Computed values

At the r2SCANh level, Lu₁₁AgTa₄O₂₈ (P1, #1) shows a calculated band gap in the presence of spin-orbit coupling of 1.85 eV, a theoretical density of 9.57 g/cm^3 and an energy above the convex hull of competing phases of 33 meV per atom.
According to r2SCANh, Sr16Ti6IrTaO32 (P-1) has a calculated band gap in the presence of spin-orbit coupling of 1.74 eV, a theoretical density of 5.59 g/cm^3 and an energy above the convex hull of competing phases of -4 meV per atom.
At the HSE06+D3 level, Pb2UO5 (Immm) shows a calculated band gap in the presence of spin-orbit coupling of 2.96 eV.
According to HSE06, Ba₂Sr₂HfZr₃O₁₂ (Pc, #7) has a calculated band gap in the presence of spin-orbit coupling of 5.08 eV.
According to HSE06, Li₂₅Zr₁₂CN₂₃ (P1, #1) has a calculated band gap in the presence of spin-orbit coupling of 2.45 eV.
According to HSE06+D3, W₄(N₂H)(N₃)₂₃ (P1, #1) has a calculated band gap in the presence of spin-orbit coupling of 1.78 eV, a theoretical density of 2.49 g/cm^3 and an energy above the convex hull of competing phases of 773 meV per atom.
At the r2SCANh level, Zn₇SnGe₈O₂₄ (Pm, #6) shows a calculated band gap in the presence of spin-orbit coupling of 1.15 eV, a theoretical density of 6.77 g/cm^3 and an energy above the convex hull of competing phases of 173 meV per atom.
According to HSE06, Ca₉Sb₂(BO₃)₃As (P6₃/mcm, #193) has a calculated band gap in the presence of spin-orbit coupling of 2.89 eV.
According to r2SCANh, Cu16ZnGa6ZrB8S32 (P-4) has a calculated band gap in the presence of spin-orbit coupling of 1.56 eV, a theoretical density of 4.27 g/cm^3 and an energy above the convex hull of competing phases of 24 meV per atom.
According to HSE06, Na₂InGaGe₄N₈ (Pc, #7) has a calculated band gap in the presence of spin-orbit coupling of 2.95 eV.
At the HSE06 level, Na₄Li₃Ba₈AgTe₈F₈ (Pmm2, #25) shows a calculated band gap in the presence of spin-orbit coupling of 3.00 eV.
According to HSE06, Bi₁₂RhTa₂ReO₂₈ (P1, #1) has a calculated band gap in the presence of spin-orbit coupling of 1.88 eV, a theoretical density of 9.12 g/cm^3 and an energy above the convex hull of competing phases of 37 meV per atom.